Computed values

| Formula | Space group | Method | First-step gravimetric water uptake from ice, relative to the starting solid [%] |
|---|---|---|---|
| SrLaAlTiO6 | F-43m | r2SCAN | 9.1 |